Calculated properties

compound; system; theory; remark; result
hydrogenated amorphous SiC with 42 atomic percent hydrogen (simulated as Si40C44H60); reaction Si-CH3 + H2S → Si-SH + CH4 of one molecule with one Si-CH3 bond, one representative 1.89 Å Si–C bond, attacked Si bonded to 4 C, leaving C bonded to 3 H and 1 Si at 111°, 111° and 112° to the bond, before the molecule arrives; r²SCAN+rVV10; the glass is a bond-switching model; "net charge on the attacked Si by Bader partitioning 2.72 e; Bader charge of the leaving carbon -0.70 e"
amorphous SiOCN containing 11 atomic percent hydrogen (modeled as Si40O40N18C10H14); reaction Si-O + H2S → Si-SH + H-O of one molecule with one Si-O bond, at one 1.61 Å bond picked as typical, with the attacked Si bonded to 2 O, 1 N and 1 C, and the leaving O to 2 Si at an angle of 152° to the bond, at the transition state; r²SCAN+rVV10; "the glass is a bond-switching model; the attacked bond doesn't fully break"; "net charge on the attacked Si by Bader partitioning 2.96 e; Bader charge of the leaving oxygen -1.54 e; atoms-in-molecules (AIM) net charge of the molecule's sulfur -0.59 e; net Bader charge on the transferring H 0.66 e"
bond-switching model of amorphous SiO2 at normal density; reaction Si-O + HCl → Si-Cl + H-O of one molecule with one Si-O bond, product structure from scission of a representative 1.62 Å bond in a 156° Si–O–Si bridge, target Si originally bound to 4 O, departing O to 2 Si; r²SCAN+rVV10; "the glass is a bond-switching model; the attacked bond doesn't fully break"; "net charge on the attacked Si by Bader partitioning 3.22 e; Bader charge of the leaving oxygen -1.55 e; atoms-in-molecules (AIM) net charge of the molecule's chlorine -0.77 e; net Bader charge on the transferring H 0.68 e"
Hf2Si2O5N2 in the amorphous state; reaction Si-O + NH3 → Si-NH2 + H-O of one molecule with one Si-O bond, at one 1.59 Å bond picked for a low transition state, with the attacked Si bonded to 3 O and 1 N, and the leaving O to 1 Si and 1 Hf at an angle of 132° to the bond, in the product; r²SCAN+rVV10; "a learned potential made the glass; other bonds change too"; "net charge on the attacked Si by Bader partitioning 3.16 e; Bader charge of the leaving oxygen -1.33 e; atoms-in-molecules (AIM) net charge of the molecule's nitrogen -1.64 e; net Bader charge on the transferring H 0.63 e"
amorphous SiBCN containing 8 atomic percent hydrogen (modeled as Si28B24N54C8H10); reaction Si-N + CH3OH → Si-OCH3 + H-N of one molecule with one Si-N bond, reactant state with the molecule at one representative scissile bond (1.78 Å), target Si centre bound to 4 N, leaving-group N bound to 3 Si at 111° and 122° to the scissile bond; r²SCAN+rVV10; the glass is a bond-switching model; "net charge on the attacked Si by Bader partitioning 3.09 e; Bader charge of the leaving nitrogen -2.31 e; atoms-in-molecules (AIM) net charge of the molecule's oxygen -1.34 e; net Bader charge on the transferring H 0.66 e"
Si46N32C26H28 model of a-SiCN:H at 21 at% H; reaction Si-H + HCl → Si-Cl + H2 of one molecule with one Si-H bond, at one 1.5 Å bond picked as typical, with the attacked Si bonded to H at 1.50, C at 1.82, C at 1.84 and C at 1.88 Å, and the leaving H to 1 Si, with the molecule beside it, before it reacts; r²SCAN+rVV10; "the glass is a bond-switching model; other bonds change too"; "net charge on the attacked Si by Bader partitioning 2.76 e; Bader charge of the leaving hydrogen -0.68 e; atoms-in-molecules (AIM) net charge of the molecule's chlorine -0.30 e; net Bader charge on the transferring H 0.28 e"
amorphous organosilicate dielectric (SiCOH) with a CH2 bridge fraction of 0.25 (model composition Si32C16O48H32); reaction Si-O + CH3OH → Si-OCH3 + H-O of one molecule with one Si-O bond, in the activated complex for reaction at Si in 4-fold O coordination, cleaving a typical 1.62 Å bond to O that links 2 Si at an angle of 128°; r²SCAN+rVV10; the glass is a bond-switching model; "net charge on the attacked Si by Bader partitioning 3.25 e; Bader charge of the leaving oxygen -1.49 e; atoms-in-molecules (AIM) net charge of the molecule's oxygen -1.40 e; net Bader charge on the transferring H 0.67 e"
La2Si2O7 in the amorphous state; reaction Si-O + H2 → Si-H + H-O of one molecule with one Si-O bond, one 1.59 Å bond selected for a low-lying TS, attacked Si [4 O], leaving O [1 Si, 2 La], angles 94°, 114° to the bond, product; r²SCAN+rVV10; "a learned potential made the glass; other bonds change too; the attacked bond doesn't fully break"; "net charge on the attacked Si by Bader partitioning 3.18 e; Bader charge of the leaving oxygen -1.47 e; QTAIM charge of the molecule's attacking H atom -0.71 e; net Bader charge on the transferring H 0.65 e"
CaMgSi2O6 in the amorphous state; reaction Si-O + HF → Si-F + H-O of one molecule with one Si-O bond, at one 1.91 Å bond picked for a low product, with the attacked Si bonded to 5 O, and the leaving O to 2 Si and 1 Mg at angles of 93° and 138° to the bond, in the product; r²SCAN+rVV10; "a learned potential made the glass; other bonds change too; the molecule splits at another bond first"; "net charge on the attacked Si by Bader partitioning 3.26 e; Bader charge of the leaving oxygen -1.54 e; atoms-in-molecules (AIM) net charge of the molecule's fluorine -0.88 e; net Bader charge on the transferring H 0.65 e"
organosilicate glass (SiCOH) with CH3/Si = 1 (Si22C22O33H66 model); reaction Si-O + H2S → Si-SH + H-O of one molecule with one Si-O bond, at a representative 1.63 Å bond without the molecule present, the attacked Si binds 3 O and 1 C and the leaving O binds 2 Si at 133° to the bond; r²SCAN+rVV10; the glass is a bond-switching model; "net charge on the attacked Si by Bader partitioning 3.15 e; Bader charge of the leaving oxygen -1.64 e"
amorphous silicon oxycarbide with 9% C and no H (modelled as Si42C10O64); reaction Si-C + HBr → Si-Br + H-C of one molecule with one Si-C bond, at one 1.97 Å bond picked for a low product, with the attacked Si bonded to 3 O and 1 C, and the leaving C to 4 Si at angles of 100°, 110° and 111° to the bond, before the molecule comes; r²SCAN+rVV10; the glass is a bond-switching model; "net charge on the attacked Si by Bader partitioning 3.12 e; Bader charge of the leaving carbon -2.72 e"
a-Si:H (10% H, H12Si108 cell); reaction Si-H + NH3 → Si-NH2 + H2 of one molecule with one Si-H bond, at one 1.5 Å bond picked as typical, with the attacked Si bonded to H at 1.50, Si at 2.30, Si at 2.32 and Si at 2.32 Å, and the leaving H to 1 Si, with the molecule beside it, before it reacts; r²SCAN+rVV10; "a learned potential made the glass; other bonds change too"; "net charge on the attacked Si by Bader partitioning 0.74 e; Bader charge of the leaving hydrogen -0.66 e; atoms-in-molecules (AIM) net charge of the molecule's nitrogen -1.35 e; net Bader charge on the transferring H 0.44 e"
borophosphosilicate glass with a 3:2:14 molar ratio of boron to phosphorus to silicon (model composition Si28B6P4O75); reaction Si-O + H2S → Si-SH + H-O of one molecule with one Si-O bond, at one 1.6 Å bond picked for a low product, with the attacked Si bonded to 4 O, and the leaving O to 1 B and 1 Si at an angle of 140° to the bond, with the molecule beside it, before it reacts; r²SCAN+rVV10; the glass is a bond-switching model; "net charge on the attacked Si by Bader partitioning 3.28 e; Bader charge of the leaving oxygen -1.63 e; atoms-in-molecules (AIM) net charge of the molecule's sulfur 0.07 e; net Bader charge on the transferring H -0.03 e"
amorphous SiO2 (OH/Si = 1/6, modeled as Si36O75H6); reaction Si-OH + HBr → Si-Br + H2O of one molecule with one Si-OH bond, at one 1.61 Å bond picked as typical, with the attacked Si bonded to 4 O, and the leaving O to 1 H and 1 Si at an angle of 121° to the bond, at the transition state; r²SCAN+rVV10; "the glass is a bond-switching model; the highest of 2 saddles; a higher saddle may lie on the way"; "net charge on the attacked Si by Bader partitioning 3.12 e; Bader charge of the leaving oxygen -1.27 e; atoms-in-molecules (AIM) net charge of the molecule's bromine -0.66 e; net Bader charge on the transferring H 0.61 e"
silicon-rich amorphous SiN:H containing 13 at.% hydrogen (modeled as Si52N56H16); reaction Si-H + HCl → Si-Cl + H2 of one molecule with one Si-H bond, at one 1.48 Å bond picked for a low transition state, with the attacked Si bonded to 1 H and 3 N, and the leaving H to 1 Si, in the product; r²SCAN+rVV10; the glass is a bond-switching model; "net charge on the attacked Si by Bader partitioning 3.05 e; atoms-in-molecules (AIM) net charge of the molecule's chlorine -0.77 e"
Si4O5N2 in the amorphous state; reaction Si-N + HBr → Si-Br + H-N of one molecule with one Si-N bond, after reaction, 1.73 Å bond chosen as representative, attacked site SiO_2N_2, leaving N bound to 3 Si at 123° and 125° to the reacting bond; r²SCAN+rVV10; "a learned potential made the glass; the attacked bond doesn't fully break"; "net charge on the attacked Si by Bader partitioning 3.10 e; Bader charge of the leaving nitrogen -1.98 e; atoms-in-molecules (AIM) net charge of the molecule's bromine -0.66 e; net Bader charge on the transferring H 0.43 e"